PBEsol predicts that NbMo2Pt [P42/mmc] has a C<sub>33</sub> of 464.6 GPa, a C<sub>44</sub> of 58.50 GPa, a polycrystalline Poisson's ratio ν (Hill average) of 0.340, an isotropic aggregate V<sub>P</sub> of 5.571 km/s, a transverse wave speed c<sub>T</sub> in a polycrystalline solid of 2.745 km/s and a Debye temperature from elastic constants of 366.1 K.